Calculated properties

A neutral O vacancy (site 3 of 4) in SnZrGe2O7 (space group C2) (33-atom cell, from the pure elements) was studied in HSE, where its formation enthalpy equals 3.78 eV.